[r2SCAN meta-GGA] Mn_Si substitution at the CSL Σ5 (310)[001] symmetric tilt boundary in CaF2-structured NiSi2, one solute atom per 0.92 nm² (remark: not checked against measurements): minimum segregation energy over all sites, relative to a substitutional site in bulk NiSi2 (negative if bound) = 0.03 eV